- β-Si3N4(0001) with 6.0 NH2 and 6.0 NH per nm², band of the symmetric N-H stretch of hydrogen-bonded NH2 bonded to Ru and Si (one mode per cell) at the reacting site after the step Ru(dmbd)(CO)3 → Ru(dmbd)(CO)2* + CO (dmbd = 2,3-dimethylbutadiene), 1.5 nm² cell: r2SCAN+rVV10 (remark: not checked against measurements; the product may have lower forms) absolute IR intensity A per cell (E-field perpendicular to the surface) 13 km/mol
- aqueous cleavage of the Si-Si bond of Si(OH)3-SiH2CH3 (a cluster model of carbon-doped silicon) by F⁻, 3 additional explicit water molecules, 1 M etchant, associative mechanism: LC-ωPBE-D3(BJ)/SMD//B3LYP-D4 (remark: this method missed its lab check; in ωB97M-V/SMD it lies below a neighboring minimum, so is no barrier from that side) G(TS3, H transfer) − G(isolated reactants) at 25 °C 67.5 kJ/mol
- selenium-doped AlP (F-43m) with a dopant concentration of 7.6×10²⁰ atoms/cm³ (3.12% of the phosphorus replaced), periodically repeated neutral dopants, lattice constants fixed at the undoped r2SCAN values, no SOC: TASK on r2SCAN geometries (remark: the same calculation in HSE06 missed its lab check) theoretical energy gap change of the dopant-free host with an equal number of excess electrons in a homogeneous neutralizing background -0.049 eV, m*_e,opt of the undoped host at matched carrier density with jellium compensation 0.400 m_0, unscreened plasma energy E_p of the undoped host with an equal conduction-electron density on a uniform positive background 1.62 eV
- perovskite SrZrO3:Mg (1 Mg_Sr per 8 f.u.), no residual stress, S.G. Pm, a ≤ b ≤ c in the pseudocubic frame: DFT-PBEsol (remark: the same calculation in r2SCAN+rVV10 missed its lab check; the cell is polar, so this may be a frozen ferroelectric's response) soft phonon frequency for polarization along a 94 cm⁻¹, soft TO mode frequency for E ∥ b 179 cm⁻¹, soft-mode frequency along the c axis 220 cm⁻¹, Δε_soft/ε_ion along a 0.15, relative contribution of the soft mode to the lattice dielectric constant along b 0.11, soft-mode fraction of the ionic dielectric constant along c 0.12